First-principles data

## methylated amorphous SiO2 (a model of SiOCH), with 2.8 Si-CH3 and 1.4 OH per nm², reaction O-H* + MoCl5 → O-MoCl4* + HCl, 1.45 nm² cell
rev-vdW-DF2//r2SCAN+rVV10 results
remark: not checked against measurements; one patch of a glass that a learned potential made; the slab may have a lower form
ΔE, separated reactants → adsorbed products: -0.55 eV
ΔE_rxn (separated reactants → separated products): -0.28 eV
byproduct desorption energy, E_des: 0.27 eV

## otherwise H-covered Si(110), reaction GeH3* + H* → GeH2* + H2(g) (elimination from an adsorbed fragment; the group's H leaves with the other site's H) at two bonded surface atoms (Ge-GeH3 and Ge-H), 1.25 nm² cell
RPBE//r2SCAN+rVV10 results
remark: not checked against measurements; may be too high, as the path was followed without spin; the path's product lies well above the lowest
reverse barrier height with respect to the products in their adsorbed state: 0.32 eV

## [YF4(H2O)3]- (solvent: water), distorted capped trigonal prismatic, singlet
ωB97M-V/SMD//B3LYP-D4 with no outer waters results
net atomic charge of yttrium from intrinsic atomic orbitals: 1.44 e
mean IAO ligand charge ⟨q(F)⟩: -0.68 e
mean net charge per inner-sphere water molecule in the intrinsic atomic orbital basis: 0.10 e
most positive IAO partial charge among the hydrogen atoms: 0.429 e

## 4H-SiC in P63mc, B on C's site, 4H polytype, quasi-cubic (k) C site, neutral, 1 unpaired electron, 1e20 defects/cm³, averaged over directions
HSE06 (partly with r2SCAN force constants) + T-matrix and Boltzmann transport results
remark: the same calculation in r2SCAN missed its lab check; leaves out scattering by the defect's spin or reorientation; rough, as its electronic state depends on the k-points; the force constants are rough
κ_lat at 300 K with the defects modeled as pure mass disorder: 471 W/(m K)
κL (300 K, defect IFC perturbation only): 177 W/(m K)

## a-InGaZnO4 (cooling rate 3 K/ps), In atom (bonded to 5 O; to 6 O without the defect; 2.35 Å from the defect) at an O vacancy (charge +2; the missing O was bonded to 3 In; nearest metals In at 2.2 Å, In at 2.3 Å, In at 2.4 Å, Zn at 2.8 Å and Ga at 3.4 Å)
LAK on r2SCAN geometries results
remark: such values missed their lab check, which had only other elements; a learned potential made the glass; includes a lasting rearrangement of the glass
¹¹⁵In quadrupolar coupling constant C_Q: -157 MHz

## zinc-blende BP in F-43m, No. 216, Si(P) center, charge -1, no free-carrier scattering
HSE06 (partly with r2SCAN force constants) + T-matrix and Boltzmann transport results
remark: the same calculation in r2SCAN missed its lab check on dopants that give free carriers; the change in the bonds probably reaches beyond the atoms calculated
lattice heat conductivity for 1 × 10¹⁷ defects per cubic centimetre at 300 K: 536 W/(m K)
lattice thermal conductivity at 300 K for a defect concentration of 1 × 10¹⁸ cm⁻³: 535 W/(m K)
κph (T = 300 K, n_def = 1 × 10¹⁹ cm⁻³): 531 W/(m K)
lattice thermal conductivity at 300 K for a defect concentration of 1 × 10²⁰ cm⁻³: 496 W/(m K)
300 K lattice thermal conductivity at a defect density of 1E21 cm-3: 357 W/(m K)

## gas-phase reaction Ti(NMe2)3(OiPr) → Ti(NMe2)3(OH) + propene
PBE0-D3(BJ) results
remark: not checked against measurements
enthalpy of reaction at 298 K: 81.7 kJ/mol
entropy of reaction, ΔS_rxn (T = 298 K, P = 1 bar): 187 J/(mol K)

## IrGe4 in P3121, r2SCAN structure
r2SCAN + Boltzmann transport with a constant relaxation time results
remark: this method missed its lab check on Hall coefficients for a constant mean free path; so anisotropic that a polycrystal's value can lie far from the mean
ordinary RH (B ∥ a, B → 0, 295 K): 11.6 ×10⁻¹⁰ m³/C
low-field ordinary Hall coefficient RH at 295 K for B ∥ c: 38.2 ×10⁻¹⁰ m³/C
ordinary ⟨RH⟩ (295 K, B → 0, orientation average): 20.5 ×10⁻¹⁰ m³/C